Calculated properties

Compound & Space group & Case & Method & Remark & Isotropic ¹⁴N hfcc [MHz] & ¹⁴N anisotropic hyperfine constant b (A∥ = a + 2b) [MHz] \\
\hline
wurtzite AlN & P63mc & Si on Al's site next to Zr on Al's site, charge +1, spin 1/2, about C1 symmetry, nucleus: N with 1 Si at 1.73 Å, 2 Al at 1.91 to 1.92 Å and 1 Zr at 2.16 Å, 2.16 Å from the atom with the most spin & r²SCAN on HSE06 geometries & in a test radical the isotropic part was over 25% off the all-electron value & 5.56 & 1.31 \\